First-principles data

r²SCAN on HSE06 geometries run on alpha-quartz SiO2, defect pair of a copper interstitial and a gallium substitutional on silicon, charge -1, spin 1/2, about C1 symmetry, nucleus: Cu with 2 O at 1.96 to 2.29 Å and 1 Si at 2.34 Å, part of the defect and with the most spin (remark: not checked against measurements; this charge is never the stable one) finished: nuclear quadrupole coupling constant e²qQ/h of ⁶³Cu = 37.9 MHz
HSE06 run on monoclinic HfO2, defect pair of a copper interstitial and a calcium substitutional on hafnium, charge +2, spin 1/2, about C1 symmetry, nucleus: Cu with 4 O at 1.80 to 1.83 Å, 1 Ca at 2.56 Å and 1 Hf at 2.60 Å, part of the defect, 3.86 Å from the atom with the most spin (remark: not checked against measurements) finished: nuclear quadrupole coupling constant e²qQ/h of ⁶³Cu = 66.9 MHz, EFG asymmetry (V_xx − V_yy)/V_zz = 0.01